DFT results

[ωB97X-D3(BJ)] gaseous YCp2Br⁺, doublet, cation of: bromobis(cyclopentadienyl)yttrium: shortest distance from the central yttrium atom to a ligand carbon atom = 2.541 Å, max. central atom-ligand distance d(Y-C) = 2.726 Å, Y–Br distance = 2.584 Å, smallest Br–Y–Cp bond angle = 100 degrees, greatest angle between the Y–Br and Y–Cp vectors = 134 degrees, Cnt–Y–Cnt angle (Cnt = cyclopentadienyl centroid) = 126 degrees